Calculated properties

Compound; System; Method; Remark; Ti 2p3/2 relative binding energy (substrate line set to zero) [eV]
clean anatase TiO2(101) surface; "surface Ti atom (bonded to 5 O and H; 0.9 Å below the adsorbate-free surface's top heavy atom) beside intact adsorbed trisilylamine, surface concentration Γ = 0.86 nm⁻²"; HSE06 ΔSCF on r2SCAN+rVV10 geometries; "its lab check passed, but had no case like this; at best metastable, as a reacted form is lower; less sure, as electrons probably drifted into a level that the hole pulls down; less sure for a transition metal in a compound"; -0.21